Formula  Space group  Case  Theory  Theoretical VBM–CBM gap [eV]  measured
Rb3Sb7  P6_3mc  -  DFT-r2SCAN  1.54  -
CsYbI3  Pnma  -  DFT-HSE06  3.43  -
Hf4ZrTi  P-6m2  -  DFT-r2SCAN  0.00  -
ordered Hf0.5Ti0.5O2  Pnc2  -  DFT-HSE06  4.86  Hf0.5Ti0.5O2 (orthorhombic, Pbcn): optical gap = 3.42 eV (film, as deposited, indirect allowed transition, XPS Hf:Ti 0.48:0.52, optical absorption)
BaCuVSe4  P4/n  -  DFT-HSE06  1.41  -
CrV2N3  R-3m  spin-unpolarized  DFT-PBE  0.00  -
layered antiperovskite Li7O2Br3  I4/mmm  -  DD-r2SCANH with spin-orbit coupling  7.56  -
Cs3Au3Sb2  R-3m  -  DD-r2SCANH with spin-orbit coupling  1.91  -
BiIr2SbS2  P2_1  -  DFT-HSE06  1.66  -
KAgO2  C2/m  -  DFT-r2SCAN  1.16  -
ThReO4(PO4)  I-4m2  -  DFT-r2SCAN  2.74  -
TlI  Fm-3m  -  an optimally tuned hybrid with spin-orbit coupling  2.74  TlI (Cmcm): band gap = 2.79 eV
CsCdAuS2  Cmme  -  DFT-HSE06  3.08  CsCdAuS2 (phase not stated): band gap = 3.0 eV
CoF3  Cmmm  -  DFT-HSE06  3.46  -
Sr2Co2O5  Cmmm  -  r2SCAN+U  1.43  -
MnFe2TeSe3  P1  -  DFT-HSE06  1.31  -
La2CeO5  C2/c  -  DD-r2SCANH with spin-orbit coupling  4.74  -
Li2YScO4  I-4m2  -  DFT-HSE06  5.87  -
TaSiCl8  C2/m  -  DFT-HSE06  2.20  -
Ir3TeBr7  Cm  -  G0W0 with spin-orbit coupling  2.19  -
BaCd2Sb2  I4/mmm  -  HSEsol  0.00  -
BaCu(SeO3)2  C2/c  -  DFT-r2SCAN  1.50  -
orthorhombic BaF2  Pnma  -  PBE0  9.88  BaF2 (Fm-3m): band gap = 10.5 eV
MoTc2N2  R3m  -  DFT-r2SCAN  0.00  -